[r2SCAN with half a core hole] amorphous InGaZnO4, O atom (neighbours Zn at 1.98 Å (which has 4 O), In at 2.09 Å (5 O), In at 2.16 Å (5 O), In at 2.16 Å (5 O)), defect-free, quenched sample 1, 1 eV broadening, energy scale calibrated to ZnO's measured peak (remark: such values missed their lab check; a learned potential made the glass): oxygen K-edge absorption peak energy (5th of 5 peaks) = 547.1 eV